Simulation summary

At the HISS level, the (100) surface of Rh2Ge in Pnma (8.1 Å film) shows a WF of 4.6 eV.
At the PBEsol level, the monoclinic Bi1 Mg4 Pd1 (001) surface in C2/c (5.3 Å thin film) shows a WF of 4.0 eV.
At the r2SCAN+SOC level, the hexagonal La1 Si1 Zn1 (11-20) surface in P-6m2 (23.0 Å thin film) shows a WF of 3.4 eV.
At the PBEsol level, the rhombohedral Co1 Pt2 Rh1 (11-20) surface in R-3m (8.1 Å thin film) shows a WF of 5.1 eV.
According to HISS, a slab cut parallel to the (100) plane of Ag1 Pd2 Ti2 (thickness ≈ 15 Å, indices referred to the ordered cell, Ni substituted for the outermost Pd) (remark: doubtful) has a WF of 3.5 eV.
According to r2SCAN, the orthorhombic Cu1 Ge1 Zr1 (001) surface in Pnma (3.7 Å thin film) has a WF of 3.4 eV.
According to r2SCAN+SOC, the tetragonal Ag1 Cu1 Zn2 (100) surface in I-4m2 (3.7 Å thin film) has a WF of 4.2 eV.
According to HSE06, a slab cut parallel to the (001) plane of Cu3 Sn1 (thickness t ≈ 10 Å) has a WF of 4.4 eV.
According to r2SCAN+SOC, the (10-10) surface of Zr3Ti3SiAs2 in P-62m (17.9 Å film) has a WF of 3.6 eV.
According to HSE06, a slab cut parallel to the (110) plane of Ca1 In1 La1 Zn1 (around 8 angstroms thick, outermost calcium swapped out for strontium) has a WF of 3.2 eV.
According to AM05, a slab cut parallel to the (110) plane of Ag1 Mg3 Sr4 (thickness ≈ 11 Å, indices referred to the ordered cell, Ba substituted for the outermost Sr) has a WF of 1.3 eV.
According to MS1, the (100) surface of BaPt2Al2 in P4/nmm (11.1 Å film) has a WF of 3.3 eV.